Li2TaNbO6 (R-3), at 4 GPa; PBE (remark: doubtful); hole mass (harmonic mean over directions): 1.744 m_e
Sc₂Ge₂Se₅ (P3̄m1, trigonal); LDA; hole mass (harmonic mean over directions): 0.665 m_e; shear modulus (Hill average): 25.56 GPa; Young's modulus (Hill average): 64.57 GPa; elastic constant C11: 109.7 GPa; elastic constant C12: 28.75 GPa
SnSi₅ (P3m1, trigonal); r²SCAN (remark: doubtful: the gap is so narrow that the bands may be inverted); hole mass (harmonic mean over directions): 0.193 m_e
LuBiAl₂O₆ (P4/mmm, tetragonal); r²SCAN (remark: doubtful); hole mass (harmonic mean over directions): 1.051 m_e
ordered Ca₀.₅Sr₀.₅TiO₃ (Pmm2, orthorhombic); PBE+U (remark: doubtful); hole mass (harmonic mean over directions): 1.168 m_e
GeHf₂N₄ (R3m, rhombohedral); PBEsol; hole mass (harmonic mean over directions): 0.847 m_e
tungsten disulfide, atomically thin sheet, in-plane εxx = εyy = +1%; GFN1-xTB (tight binding) (remark: doubtful); hole mass (harmonic mean over directions): 0.967 m_e
Mg4SSeTe2 (Aem2); LDA (remark: doubtful); hole mass (harmonic mean over directions): 0.661 m_e